Computed values

r2SCAN gives SnTiCa2O6 in #160 (remark: doubtful: it includes the strain energy of another functional's geometry) a ΔHf of -2.89 eV atom⁻¹.